Calculated properties

Compound & Symmetry & System & Method & Result \\
\hline
yttrium magnesium scandium sulfide YMgScS4 & Imma & holes & r2SCAN+SOC & Seebeck coefficient (1e+18 cm⁻³ doping, 300 K) 571 μV K⁻¹; Seebeck coefficient (1e+19 cm⁻³ doping, 300 K) 376 μV K⁻¹; Seebeck coefficient (1e+20 cm⁻³ doping, 300 K) 198 μV K⁻¹; Seebeck coefficient (1e+21 cm⁻³ doping, 300 K) 80 μV K⁻¹ \\
ordered Mg0.875Cd0.0625Zn0.0625O & Pmmm & electrons as charge carriers & HSE06+SOC & Seebeck coefficient (1e+18 cm⁻³ doping, 300 K) -358 μV K⁻¹; Seebeck coefficient (1e+19 cm⁻³ doping, 300 K) -173 μV K⁻¹; Seebeck coefficient (1e+20 cm⁻³ doping, 300 K) -49 μV K⁻¹ \\